First-principles data

DFT (PBEsol) predicts that randomly distributed Ag_Ir substitutional defects in iridium (Ir) in Fm3̄m (2.9 for every 100 atomic sites of the perfect crystal) has a typical nearest-neighbour Ag–Ag separation of 4.51 Å, a typical nearest-neighbor distance from Ag to Ir of 2.74 Å and a typical nearest-neighbour Ir–Ir separation of 2.69 Å.